Computed values

1. AlLaH6 [R-3m], +1% biaxial strain in the (0001) plane: rSCAN ΔE vs. the undeformed cell 0.312 meV atom⁻¹, average in-plane stress (tensile positive) 1.564 GPa
2. GeSiO4 [Cmmm], +3% uniaxial strain along [010], other dimensions held: rigid-ion Morse (force field) ΔE vs. the undeformed cell 12.04 meV atom⁻¹, uniaxial stress (+ tensile, − compressive) 13.70 GPa
3. NiAs-type chromium antimonide, +2% uniaxial strain along [11-20], other dimensions held: PET-OMat-S (machine-learned potential) ΔE vs. the undeformed cell 3.404 meV atom⁻¹, uniaxial stress (+ tensile, − compressive) 2.555 GPa
4. rutile titanium dioxide [P4_2/mnm], +1% biaxial strain in the (001) plane: DFT (LDA) ΔE vs. the undeformed cell 2.484 meV atom⁻¹, average in-plane stress (tensile positive) 3.900 GPa
5. PbLa2S4 [I-42d], -1.6% biaxial strain in the (110) plane: PET-OMAD-S (machine-learned potential) ΔE vs. the undeformed cell 3.497 meV atom⁻¹, average in-plane stress (tensile positive) -1.551 GPa
6. TiHfSr2O6 [Fm-3m], +2.4% biaxial strain in the (001) plane: PET-MAD-S 1.6 (machine-learned potential) ΔE vs. the undeformed cell 16.50 meV atom⁻¹, average in-plane stress (tensile positive) 8.151 GPa
7. Cd3Mn [P4/mmm], +2.25% shear strain between [100] and [001]: MACE-MPA-0 (machine-learned potential) (remark: doubtful: it relaxed to a cell whose proportions differ from the given one's by over 8%) ΔE vs. the undeformed cell 0.875 meV atom⁻¹, shear stress component 0.623 GPa
8. TiZrBa2O6 [P4/mmm], +1.5% biaxial strain in the (001) plane: rigid-ion Morse (force field) ΔE vs. the undeformed cell 6.150 meV atom⁻¹, average in-plane stress (tensile positive) 4.620 GPa
9. MoW2O9 [Cmmm], +1.6% biaxial strain in the (001) plane, other dimensions held: PW91 ΔE vs. the undeformed cell 10.46 meV atom⁻¹, average in-plane stress (tensile positive) 6.627 GPa
10. beta-gallium oxide, -1% uniaxial strain along [010]: DFT-PBE ΔE vs. the undeformed cell 0.935 meV atom⁻¹, uniaxial stress (+ tensile, − compressive) -2.539 GPa
11. cubic barium titanate, +2.4% biaxial strain in the (110) plane: rigid-ion Morse (force field) ΔE vs. the undeformed cell 15.18 meV atom⁻¹, average in-plane stress (tensile positive) 7.612 GPa
12. Sn3Ge3Si4 [Imm2], +1.5% uniaxial strain along [010]: SevenNet-0 (machine-learned potential) ΔE vs. the undeformed cell 0.929 meV atom⁻¹, uniaxial stress (+ tensile, − compressive) 0.776 GPa
13. CoFe2 [Fmmm], +1.5% biaxial strain in the (010) plane, other dimensions held: MEAM (force field) ΔE vs. the undeformed cell 7.398 meV atom⁻¹, average in-plane stress (tensile positive) 6.581 GPa
14. sodium niobate [Pna2_1], +3% biaxial strain in the (001) plane, other dimensions held: PET-OMat-S+D3(BJ) (machine-learned potential) ΔE vs. the undeformed cell 15.20 meV atom⁻¹, average in-plane stress (tensile positive) 6.075 GPa
15. NiTiSi2 [Pmn2_1], -0.8% biaxial strain in the (001) plane: CHGNet 0.3.0 (machine-learned potential) (remark: doubtful: it relaxed to a cell whose proportions differ from the given one's by over 8%) ΔE vs. the undeformed cell 0.964 meV atom⁻¹, average in-plane stress (tensile positive) -1.258 GPa
16. Sn3CaO4, sheet, +2% biaxial strain in its plane: PBEsol+D3(BJ) ΔE vs. the undeformed cell 5.417 meV atom⁻¹, mean in-plane stress (σxx + σyy)/2 (negative in compression) 1.079 N/m